Computed values

Zn7Al (P-6m2)
functional: DFT-PBEsol
lattice constant a: 5.222 Å
lattice constant c: 4.955 Å
density: 6.877 g/cm³
mean distance to the nearest neighbour: 2.610 Å

rhombohedral InAu3Sc4 (R-3m, No. 166), under 4.5 GPa
functional: DFT-r2SCAN
lattice constant a: 4.777 Å
lattice constant c: 23.43 Å
density: 9.528 g/cm³
mean distance to the nearest neighbour: 2.850 Å
shortest distance from In to its first shell of neighbours: 2.974 Å
longest distance from In to its first shell of neighbours: 3.263 Å

Cu2ZnSiSe2Te2 (Fmm2), -2% uniaxial strain along [001]
functional: DFT-r2SCAN
lattice constant a: 8.161 Å
lattice constant b: 8.272 Å
lattice constant c: 11.23 Å
density: 5.554 g/cm³
mean distance to the nearest neighbour: 2.429 Å
shortest distance from Cu to its first shell of neighbours: 2.410 Å

Pb5SSe2Te2 (R3m)
functional: DFT-PBEsol
lattice constant a: 4.381 Å
lattice constant c: 53.62 Å
density: 8.278 g/cm³
mean distance to the nearest neighbour: 3.062 Å

rhombohedral Al5P3Sb2 (R3m, No. 160), -3% (10-10) biaxial strain
functional: DFT-r2SCAN
lattice constant a: 4.098 Å
lattice constant c: 48.54 Å
density: 3.415 g/cm³
mean distance to the nearest neighbour: 2.405 Å
shortest distance from P to its first shell of neighbours: 2.330 Å
longest distance from P to its first shell of neighbours: 2.454 Å

B3 BeS, under 3 GPa
functional: DFT-r2SCAN
lattice constant a: 4.822 Å
density: 2.434 g/cm³
mean distance to the nearest neighbour: 2.088 Å
shortest distance from S to its first shell of neighbours: 2.088 Å
longest distance from S to its first shell of neighbours: 2.088 Å
change in volume: -2.869 %
measured: BeS (cubic, F-43m) at ambient pressure: density 2.37 g/cm³ (theoretical density); BeS (sphalerite, F-43m) at ambient pressure: a = 4.86 Å (powder)

ScCu2GaO4 (P-3m1), at 8 GPa
functional: DFT-r2SCAN
lattice constant a: 3.033 Å
lattice constant c: 11.38 Å
density: 5.597 g/cm³
mean distance to the nearest neighbour: 1.871 Å
shortest distance from O to its first shell of neighbours: 1.812 Å
longest distance from O to its first shell of neighbours: 2.001 Å

tetragonal GeSi7 (P-4m2, No. 115)
functional: DFT-r2SCAN
lattice constant a: 3.867 Å
lattice constant c: 10.91 Å
density: 2.739 g/cm³
mean distance to the nearest neighbour: 2.362 Å
shortest distance from Si to its first shell of neighbours: 2.356 Å
longest distance from Si to its first shell of neighbours: 2.389 Å

rhombohedral InSbSe2 (R-3m, No. 166)
functional: DFT-r2SCAN
lattice constant a: 4.200 Å
lattice constant c: 21.40 Å
density: 6.012 g/cm³
mean distance to the nearest neighbour: 2.969 Å

monoclinic HgAg2GeS3Se (Cm, No. 8)
functional: DFT-HSE06
lattice constant a: 8.108 Å
lattice constant b: 8.000 Å
lattice constant c: 7.175 Å
density: 5.711 g/cm³
mean distance to the nearest neighbour: 2.376 Å
β of the conventional cell: 123.9 °

zinc-blende CdSe (F-43m)
functional: DFT-r2SCAN
lattice constant a: 6.138 Å
density: 5.497 g/cm³
mean distance to the nearest neighbour: 2.658 Å
mean distance from Se to its 4 nearest neighbours: 2.658 Å
measured: a = 6.04 Å (zincblende, 298 K), density 5.66 g/cm³ (zinc blende)

rhombohedral AlGa3As2Sb2 (R3m, No. 160), uniaxial strain ∥ [1-100]: -1%
functional: DFT-PBEsol
lattice constant a: 4.152 Å
lattice constant c: 40.92 Å
density: 5.098 g/cm³
mean distance to the nearest neighbour: 2.515 Å
shortest distance from Ga to its first shell of neighbours: 2.459 Å
longest distance from Ga to its first shell of neighbours: 2.650 Å

rhombohedral YLaPS (R3m, No. 160)
functional: DFT-r2SCAN
lattice constant a: 4.088 Å
lattice constant c: 20.17 Å
density: 4.963 g/cm³
mean distance to the nearest neighbour: 2.852 Å

BaAg2Si2 (I4/mmm), -1% biaxial strain in the (110) plane
functional: DFT-r2SCAN
lattice constant a: 4.569 Å
lattice constant c: 10.31 Å
density: 6.312 g/cm³
mean distance to the nearest neighbour: 2.696 Å
shortest distance from Si to its first shell of neighbours: 2.354 Å
longest distance from Si to its first shell of neighbours: 2.680 Å

rhombohedral OsCsF6 (R-3m, No. 166)
functional: DFT-HSE06
lattice constant a: 8.153 Å
lattice constant c: 8.257 Å
density: 4.582 g/cm³
mean distance to the nearest neighbour: 2.045 Å

rhombohedral BeRb2Cs2AsP (R3m, No. 160)
functional: DFT-r2SCAN
lattice constant a: 5.945 Å
lattice constant c: 27.40 Å
density: 3.277 g/cm³
mean distance to the nearest neighbour: 2.930 Å
shortest distance from P to its first shell of neighbours: 1.982 Å
longest distance from P to its first shell of neighbours: 1.982 Å